4H-SiC, Au interstitial defect (Au_i), 4H polytype, charge +1, on the Si site with 4 C at 1.89 to 1.90 Å, atom: Au with 4 C at 2.05 to 2.44 Å and 1 Si at 2.27 Å, part of the defect by PBEsol ΔSCF on r²SCAN geometries (remark: such values missed their lab check, which had only other elements; the frozen core may make Au's shifts too large) -> ΔE_B(Au 4f) relative to Au_Si (q = -3) 2.67 eV